Computed values

Q: What does r2SCAN meta-GGA give for the Zr<sub>4</sub>IrCu(321) surface (I422)?
A: The surface energy is 1.93 J/m2.

Q: What does r2SCAN meta-GGA give for double perovskite Ca<sub>2</sub>InOsO<sub>6</sub>?
A: The largest atomic moment is 1.38 μB, the magnetisation is 0.00 T and the lead of parallel spins over the best other order is -16 meV per magnetic atom.

Task: estimate the r2SCAN meta-GGA result for Sc4GeSe3 (P2/c).
Answer: shear modulus 54 GPa and Young's modulus 133 GPa

Q: What does r2SCAN meta-GGA give for the C interstitial (C<sub>i</sub>) in Hf<sub>5</sub>Si<sub>3</sub> (P6<sub>3</sub>/mcm)?
A: The binding energy of one added C atom is 2.11 eV, the volume that one added C atom takes up is -0.3 Å³ and the change of the cell's net moment with one C atom added is 0.00 μB.